DFT results

rhombohedral MgZn₂In₂O₆ (magnesium zinc indium oxide) (space group R3m, rhombohedral), +0.8% equibiaxial strain in (0001) | PBEsol | volume: 12.9 Å³ per atom